3C-SiC, carbon-site chromium (Cr_C), under the most favourable growth conditions for the dopant, Δμ_Cr = -0.15 eV and Δμ_C = -0.27 eV relative to the elemental phases by r2SCAN with HSE06 band edges (remark: an unsure finite-size correction; not checked against measurements) => formation energy with Fermi level at valence band top (charge +3) 3.43 eV
cubic SrTiO3 in Pm-3m, Si on Sr's site, in the growth that favours it most, with chemical potentials relative to the elements of -0.46 eV for Si and -2.73 eV for Sr by r2SCAN with HSE06 band edges (remark: the perfect host is probably unstable at 0 K; not checked against measurements) => formation energy with Fermi level at valence band top (charge +2) -3.47 eV, formation energy with Fermi level at valence band top (charge 0) 2.90 eV, formation energy with Fermi level in mid gap -0.14 eV
CuAu-I Ga0.5Al0.5As, aluminum-site sodium (Na_Al), alloy with ordered site occupancies, growth conditions best suited to forming the defect, μ_Na − μ_Na(elemental) = -0.85 eV, μ_Al − μ_Al(elemental) = -1.07 eV by r2SCAN with HSE06 band edges (remark: not checked against measurements) => formation energy with Fermi level at valence band top (charge -1) 3.18 eV, formation energy with Fermi level at valence band top (charge -2) 4.03 eV, formation energy with Fermi level in mid gap 2.18 eV
zinc-blende AlP, tantalum in an interstitial position (Ta_i), at the chemical-potential limit giving the lowest formation energy, Δμ(Ta) = -0.79 eV (elemental reference) by r2SCAN with HSE06 band edges (remark: a lower state may be missing; an unsure finite-size correction; not checked against measurements) => formation energy with Fermi level at valence band top (charge +5) 2.13 eV, formation energy with Fermi level at valence band top (charge +3) 1.67 eV
BN in F-43m, interstitial Si, with the pure elements as reservoirs by HSE06 (remark: a lower state may be missing; not checked against measurements) => formation energy with Fermi level at valence band top (charge +4) 5.77 eV
3R-MoS2 in R3m, sodium in an interstitial position (Na_i), at the chemical-potential limit giving the lowest formation energy, Δμ(Na) = -1.31 eV (elemental reference) by r2SCAN+rVV10 with HSE06 band edges (remark: a lower state may be missing; not checked against measurements) => formation energy with Fermi level at valence band top (charge +1) 0.10 eV, formation energy with Fermi level in mid gap 0.81 eV
orthorhombic ordered Hf0.5Zr0.5O2 in Cmmm, hafnium-site yttrium (Y_Hf), under the most favourable growth conditions for the dopant, Δμ_Y = -8.3 eV and Δμ_Hf = -9.21 eV relative to the elemental phases by r2SCAN with HSE06 band edges + a polaron self-interaction correction (remark: the host itself is unstable; the chemical potentials are unsure; not checked against measurements) => formation energy with Fermi level at valence band top (charge 0) 2.01 eV
anosovite-type Ta3N5, tantalum-site boron (B_Ta), Wyckoff position 8f, coordinated by 6 N at 2.09 Å on average, μ_B − μ_B(element) = -1.73 eV and μ_Ta − μ_Ta(element) = -1.68 eV by r2SCAN with HSE06 band edges (remark: not checked against measurements) => formation energy with Fermi level at valence band top (charge +4) -0.22 eV, formation energy with Fermi level at valence band top (charge +2) 2.71 eV, formation energy with Fermi level at valence band top (charge -2) 6.75 eV, formation energy with Fermi level in mid gap 4.33 eV